Calculated properties

clean W(110) vs. a-Si3N4 bearing 4.3 NH2/nm² and 4.3 NH/nm², initial uptake of MoCl5 after the inhibitor N,N-dimethylaniline (100 Pa; a full layer wherever it stays), 10 Pa precursor partial pressure; transition-state theory on r2SCAN+rVV10 (no better than guessing on published processes) (remark: this method missed its lab check on sticking probabilities; first steps on ideal surfaces, not a film's selectivity; one patch of a glass that a learned potential made; the slab has a lower form; this approach missed its lab check on selectivity; uptake on Si3N4 may be too high; uptake on W(110) may be too high); lg of the substrate-to-substrate uptake rate ratio, W(110) divided by Si3N4, T = 250 °C: 0.0; lg of the substrate-to-substrate uptake rate ratio, W(110) divided by Si3N4, T = 400 °C: 0.1